formula & space group & functional & calculated absorption onset relative to the band gap [eV] & direct-transition absorption onset at α = 10 × 10⁴ cm⁻¹ [eV] & α$_{dir}$(589 nm) [per μm] & ideal solar cell efficiency for a 0.5 μm thick absorber with direct absorption only [%] \\
\hline
LaRhO$_3$ & Cmcm & r²SCAN shifted to the HSE06 gap & 0.22 & 3.44 & 0.00 & 8.0 \\
Li$_2$MoBr$_6$ & R$\bar{3}$ & r²SCAN+U+rVV10 shifted to the HSE06 gap & 0.33 & 1.57 & 8.0 & 22.1 \\